| compound | method | lattice parameter along the a axis [angstrom] | cell length c [angstrom] | measured |
|---|---|---|---|---|
| tetragonal KBH4 | optB88-vdW | 4.646 | 6.508 | a = 4.684, c = 6.571 Å (low-temperature tetragonal, below 197 K) |